Simulation summary

CaRu$_2$C$_2$ in No. 139 / GGA-PBEsol / bulk modulus: 119 GPa
tungsten diboride (11$\bar{2}$0) surface in No. 166, 9.0 Å thick film / r2SCAN+SOC (remark: doubtful: it includes the strain energy of another functional's geometry) / surface energy: 3.0 J/m²